DFT results

Lu3In [P63/mmc, no. 194], (30-31) surface plane | r²SCAN | work function: 3.6 eV
ordered Mg0.75Zn0.25Se [P-43m, no. 215] | DD-r²SCANH with spin-orbit coupling | calculated band gap: 3.9 eV
ZrMoGe [Pnma, no. 62], (210) surface plane | RPBE | adsorption energy of whole N2 in RPBE: -1.23 eV
Fe3Co4Ge [P4/mmm, no. 123], (112) surface plane | RPBE | adsorption energy of H by RPBE: -0.55 eV | adsorption energy of CH3 by RPBE: 0.63 eV | adsorption energy of H less that of CH3 by RPBE: -1.18 eV
YSc2Sb [P42/n, no. 86] | r²SCAN+rVV10 | bulk modulus: 68 GPa
CsCl-type NiBe | the RPA on formation and cohesion (on r²SCAN's orbitals) | formation energy by the RPA: -0.43 eV per atom | cohesive energy by the RPA: 4.15 eV per atom
Cs2In7Sb [P4mm, no. 99], wavelength: 633, thickness: 10 | r²SCAN+rVV10 | yellowness b*: 1 | chroma C*: 4 | share of sunlight that a flat surface absorbs: 44 % | transmittance of daylight through a film 10 nm thick: 25 % | width of the hyperbolic range of photon energy: 0.00 eV | contrast of the reflectance between polarisations at 633 nm: 6 points
luzonite-type In0.25Ga0.75N | r²SCANh | volume: 12 Å³ per atom
Tb3PSe2 [Immm, no. 71] | r²SCAN | shear modulus: 52 GPa | Young's modulus: 130 GPa
Zr3Pd3Sb4 [I-43d] | HSE06+D3 | energy of formation: -0.9 eV per atom
YCoSn [Pnma, no. 62] | r²SCAN+rVV10 | net moment: 0.0 μB per atom
AgHgBr3 [Cmc21, no. 36] | the RPA on parting layers (on PBEsol's orbitals, with r²SCAN+D4's spacing and relaxation) | exfoliation energy by the RPA: 10.2 meV/Å²